AlGa2N2Sb (Cm, no. 8) was studied in PBE, where its calculated band-gap energy equals 0.0 eV.
Within PBE, a (1 1 0) slab of Mg2CaLi (P4/mmm, no. 123) (slab thickness = 7.7 Å) is found to have a calculated band-gap energy of 0.0 eV.
A (1 0 0) slab of HgGeSe2 (Pmn21, no. 31) (slab thickness = 3.9 Å) was studied in HSE06 (remark: doubtful), where its calculated band-gap energy equals 0.8 eV.
Ge (I41/amd) was studied in HSE06, where its calculated band-gap energy equals 0.3 eV.